* SiC (F-43m), V on Si's site at the Si core of the 30° Shockley partial, Burgers vector 1/6⟨112⟩, line along ⟨110⟩, glide plane (111), core structure: glide set, with its core atoms paired along the line, one defect per 12.3 Å of line: dielectric-dependent r2SCAN hybrid on r2SCAN geometries (remark: the same calculation in r2SCAN missed its lab check in Si) dislocation binding energy with the Fermi level at the middle of the band gap, positive if attractive, defect charge +1 in the bulk and 0 at the dislocation core 0.69 eV
* amorphous Ga-Zn oxide (Ga:Zn = 2:1), O atom (bonded to 1 Ga and 2 Zn; 3.58 Å from the defect) at interstitial H (charge +1; as a hydroxyl; nearest metals Ga at 2.4 Å, Zn at 2.5 Å, Ga at 2.6 Å, Ga at 3.0 Å and Ga at 3.1 Å): LAK on r2SCAN geometries (remark: such values missed their lab check; a learned potential made the glass; the sign means little, as η is near 1) ¹⁷O quadrupole coupling C_Q (eQV_zz/h) 4.19 MHz
* amorphous oxide of In and Zn in the atomic ratio 5:1, O atom (bonded to 3 In and 1 Zn; 2.85 Å from the defect) at an O vacancy with one H 2.3 Å away (charge -1; as H on metal; the missing O was bonded to 1 In and 2 Zn; the metals nearest to the vacant site are Zn at 1.5 Å, Zn at 1.6 Å, In at 1.8 Å, In at 3.0 Å and In at 3.7 Å): r²SCAN (remark: such values missed their lab check; a learned potential made the glass; it may ionize in a larger cell; metals trap two of the electrons, and in HSE06 such forms are almost never as stable as charge +1) ¹⁷O quadrupole coupling C_Q (eQV_zz/h) 1.66 MHz, asymmetry parameter of the nuclear quadrupole interaction 0.87
* the reaction CH3NC(CH3)NCH2* → CH3NC(CH3)NCH* + H* on Al/Ru-terminated RuAl(110): optB88-vdW//rev-vdW-DF2 (remark: the same calculation in rev-vdW-DF2 missed its lab check) barrier height from the adsorbed reactant to the transition state 0.10 eV, E$_{TS}$ − E(gas-phase reactant) -2.94 eV
* gas-phase reaction of Si(CH$_{3}$)$_{3}$(N(CH$_{3}$)$_{2}$) with HBr giving SiBr(CH$_{3}$)$_{3}$ and HN(CH$_{3}$)$_{2}$: PBE0-D3(BJ)//ωB97X-D3(BJ) (remark: the same calculation in ωB97M-V missed its lab check on activation energies) ΔH$_{TS}$ (298 K, singlet, step 2 of 2, vs. separated reactants) -2.5 kJ mol⁻¹
* Ru6 cluster on a (0001)-oriented α-Al$_{2}$O$_{3}$ substrate fluorinated to a surface density of 15.3 bridging F/nm², minimum-energy piled-up or vertical arrangement: r2SCAN+rVV10 minimum Ru–Ru distance within the cluster 2.22 Å, nearest-neighbour distance to surface F 2.60 Å, Σq_Bader over the cluster atoms 0.08 e, cluster-projected net spin moment, Hirshfeld scheme 4.1 Bohr magnetons, adhesion energy relative to the free cluster frozen in its supported geometry (positive = bound) 0.77 eV
* ruthenium(0001) carrying a quarter monolayer of oxygen in hcp hollows, (2×2), band of the antisymmetric N-C stretch of CH3 bonded to N (mixed with the rock of CH3 bonded to N; the lower in wavenumber of 2 such; one mode per cell) at the reacting site after the step Hf(NMe2)4 → Hf(NMe2)3* + NMe2*, in-plane cell area of 1.0 nm²: PBEsol (remark: not checked against measurements; the product may have lower forms) integrated IR absorption intensity per cell, polarised along the surface normal 0.1 km/mol
* amorphous In-Ga oxide (In:Ga = 1:1), O atom (bonded to 2 In and 1 Ga; 3.75 Å from the defect) at an O vacancy (charge +2; the missing O was bonded to 3 In and 1 Ga; nearest metals In at 2.1 Å, Ga at 2.2 Å, In at 2.3 Å, In at 2.6 Å and Ga at 3.4 Å): r²SCAN (remark: not checked against measurements; a learned potential made the glass; without the cell's charged background, about 0.2 eV higher per unit of positive charge; with the core hole its sign may differ) O 1s binding energy shift in the initial-state approximation, relative to the O mean in the pristine film -0.20 eV, initial-state chemical shift of the O 1s XPS binding energy from the same atom's defect-free value 0.04 eV
* amorphous SiO$_{2}$ surface with 4.1 OH groups per nm², band of the rock of CH3 bonded to Si (mixed with the motion of the slab's own bonds; the 3rd highest in wavenumber of 3 such; one mode per cell) at the reacting site after the step O-H* + SiMe3Cl → O-SiMe3* + HCl, in-plane cell area of 1.5 nm²: r2SCAN+rVV10 (remark: one small patch, and a learned potential made the glass; the product may have lower forms; less sure, as it couples to atoms that were held) portion of the band attributable to the stated motion 64 %
* bare β-Si3N4(0001), C atom (bonded to 3 H and N; C-N 1.49 Å) of intact adsorbed Zr(NEtMe)4, coverage 0.67 per nm²: HSE06 ΔSCF on r2SCAN+rVV10 geometries (remark: its lab check passed, but had no case like this; the surface is metastable, as it has a lower form; partly dissociated, with a bond stretched by over 18%) C 1s BE (vs. E$_{vac}$ of the adsorbate-free surface, one-point calibration to experiment) 290.47 eV
* molybdenite (molybdenum(IV) sulfide) (#194), interstitial hydrogen atom, spin-polarized, total moment 1 μB at charge state 0 and 0 μB at charge state -1: HISS (remark: one charge would lose its carrier to a band; such values missed their lab check) E$_{abs}$ for electron photoemission to the conduction band from q = -1 (vertical) 0.10 eV, vertical transition energy for radiative hole capture, initial charge state -1 1.23 eV
* HfO$_{2}$ (hafnium dioxide) (#29), magnesium–magnesium complex (Mg$_{Hf}$–Mg$_{Hf}$), charge -1, spin 1/2, about C1 symmetry, nucleus: Mg with 6 O at 2.05 to 2.30 Å, part of the defect, 3.19 Å from the atom with the most spin: HSE06 (remark: this charge is never the stable one; the electron may be partly the host's own; the isotropic part lacks core polarization) principal value of A(²⁵Mg) with the lowest magnitude -0.45 MHz, ²⁵Mg HFC principal component A$_{ii}$ (middle in magnitude) -0.47 MHz, ²⁵Mg HFC principal component A$_{ii}$ (largest in magnitude) -2.05 MHz
* otherwise uncovered (110) surface of GaP, reaction H* → H(g) (desorption of a radical) at a surface Ga atom, nothing adsorbed on one neighboring P, simulation cell of 1.25 nm²: RPBE//r2SCAN+rVV10 (remark: not checked against measurements) reaction energy for desorption 1.33 eV
* zinc blende ZnSe, substitutional silver impurity at the zinc site, spin-polarized, total moment 1 μB at charge state 0 and 0 μB at charge state -1: r²SCAN (remark: this method missed its lab check) charge-state transition level (0/-) referenced to the VBM 0.28 eV, charge-state transition level (0/-) under the CBM 1.59 eV; vs measured: ZnSe (F-43m): defect level above the valence band = 430 meV (for Ag, acceptor)
* Mn replacing Si at the CoSi$_{2}$(111)/w-AlN(000-1) coincidence interface (Si-terminated CoSi$_{2}$, N-terminated AlN), one solute per 1.10 nm² of interface, lattice-matched at 9:13 surface cells with a 13.9° twist, mismatch strain of 0.7% and 0.7% taken up by AlN: RPBE (remark: the same calculation in r2SCAN missed its lab check; an idealized interface, with no sites tried inside the AlN; the conductor would break within itself first) Rice-Wang strengthening energy per solute atom (positive = strengthening, negative = embrittling), solute remaining on the CoSi$_{2}$ surface -0.07 eV
* N substituting for O near the a-HfO$_{2}$/a-InGaZn$_{4}$O$_{7}$ interface, 4.0 Å from interface 2 in a-InGaZn$_{4}$O$_{7}$, coordinated by 1 Ga and 2 Zn: HSE06 (remark: one site in one model; the glass itself may hold the carrier; includes a wider rearrangement of the stack; not converged with the cell's size; an unsure charge correction; this method missed its lab check) E$_{t}$ − E$_{v}$ (+5/+2), a-InGaZn$_{4}$O$_{7}$ 1.74 eV, (+5/+2) charge transition level below the CBM of amorphous InGaZn$_{4}$O$_{7}$ 0.73 eV, E$_{t}$ − E$_{v}$ (+5/+2), a-HfO$_{2}$ 1.77 eV, (+5/+2) charge transition level below the CBM of amorphous HfO$_{2}$ 3.78 eV
* adsorbed Rh(CH$_{2}$CHCH$_{2}$)(CO)$_{2}$ on RhAl(110) (mixed Al/Rh termination, CH$_{3}$CH(CH$_{2}$)CH$_{3}$ precoverage 2.0 nm⁻²), in-plane cell area 1.01 nm²: rev-vdW-DF2 (remark: the layer rearranges into a higher form than its reference, and a lower one may exist) net QTAIM charge on the adsorbate -1.30 e, ΔWF on adsorption 0.08 eV, highest harmonic wavenumber of the adsorbate 3128 1/cm
* periclase (magnesium monoxide), substitutional boron impurity at the oxygen site, charge q = 0, 2S = 3, n$_{def}$ = 1×10²⁰ cm⁻³: PBEsol (partly with r2SCAN force constants) + T-matrix and Boltzmann transport (remark: the same calculation in r2SCAN missed its lab check; leaves out scattering by the defect's spin or reorientation) ⟨τ$_{ph}$-def⁻¹⟩ at 2 THz 0.091 ns⁻¹, ⟨τ$_{ph}$-def⁻¹⟩ at 3 THz 0.56 ns⁻¹, ⟨τ$_{ph}$-def⁻¹⟩ at 4 THz 2.2 ns⁻¹, ⟨τ$_{ph}$-def⁻¹⟩ at 6 THz 20 ns⁻¹, ⟨τ$_{ph}$-def⁻¹⟩ at 8 THz 130 ns⁻¹, ⟨τ$_{ph}$-def⁻¹⟩ at 12 THz 140 ns⁻¹
* pristine W(110), C atom (bonded to 3 H and C; one of 4 alike) of intact adsorbed Hf(NEtMe)4, at a coverage of 0.67/nm²: r2SCAN ΔSCF on r2SCAN+rVV10 geometries (remark: not checked against measurements) initial-state part of the C 1s shift (relative to C bonded to 3 H and C in gaseous Hf(NEtMe)4, after adding the adsorbate-free surface's work function) 1.83 eV
* unpassivated diamond (100) 2×1 with symmetric dimers, Cl atom (bonded to Hf; Cl-Hf 2.31 Å; one of 2 alike) of intact adsorbed HfCl4, at a coverage of 0.99/nm²: PBEsol ΔSCF on r2SCAN+rVV10 geometries (remark: its lab check passed, but had no case like this; a lower magnetic state wasn't used) Cl 2p3/2 BE (vs. E$_{vac}$ of the adsorbate-free surface, one-point calibration to experiment) 204.71 eV
* germanium-doped Hf$_{0.75}$Zr$_{0.25}$O$_{2}$ in the polar Pca2_1 phase, Ge on 6.25% of cation sites, no applied stress, one SQS realization with cell contents Hf$_{23}$Zr$_{7}$Ge$_{2}$O$_{64}$: HSE06 (remark: not checked against measurements; uncertain, as one strain is very soft) arithmetic mean of the Voigt and Reuss bulk moduli 175 GPa, shear modulus (Voigt–Reuss–Hill average) 91 GPa
* Tb-doped polar orthorhombic Hf$_{0.5}$Zr$_{0.5}$O$_{2}$ (Pca2₁) with Tb on 6.25% of cation sites and charge-compensating vacancies on 1.56% of O sites, fully relaxed, one Hf$_{15}$Zr$_{15}$Tb$_{2}$O$_{63}$ special quasirandom structure (SQS), single-domain, x_1 along the long axis and x_3 along P, with P referenced to fluorite: PBEsol (remark: not checked against measurements) second-order elastic constant C11 358 GPa, second-order elastic constant C22 368 GPa, second-order elastic constant C33 363 GPa, second-order elastic constant C23 125 GPa, second-order elastic constant C13 115 GPa, second-order elastic constant C12 146 GPa
* titanium-doped Hf$_{0.25}$Zr$_{0.75}$O$_{2}$ in the polar Pca2_1 phase, Ti on 6.25% of cation sites, no applied stress, Zr$_{23}$Hf$_{7}$Ti$_{2}$O$_{64}$ quasirandom supercell (one configuration), homogeneous reversal via polar-spacer layer interchange: PBEsol (remark: not checked against measurements) end-point energy difference of the switching path (final minus initial) at fixed dopant arrangement 0.4 meV per formula unit, switched charge density along c divided by two (P$_{s}$) 53.8 μC cm⁻²
* Pca2₁ Hf$_{0.5}$Zr$_{0.5}$O$_{2}$, film orientation (011), biaxial strain -1%, one Hf$_{16}$Zr$_{16}$O$_{64}$ SQS, switching path: uniform, via tetragonal: PBEsol (remark: the same calculation in r2SCAN+rVV10 missed its lab check; real films switch at far lower fields) intrinsic E$_{c}$ from the steepest slope of the path (forward) 13.8 MV/cm, intrinsic coercive field from the maximum slope of the switching path, backward 13.7 MV/cm